Computed values

CdMnCl4, ultrathin sheet, +1% in-plane uniaxial strain perpendicular to the shortest lattice vector
functional: HSE06
IP: 7.80 eV

ordered SiAs0.5P0.5, ultrathin sheet, both in-plane lattice constants changed by +2%
functional: HSE06@PBE
remark: doubtful
IP: 6.00 eV

Bi3AsSeSTe4, sheet
functional: LDA
remark: doubtful
IP: 5.34 eV

CdCl2, ultrathin sheet
functional: HSE06
IP: 8.83 eV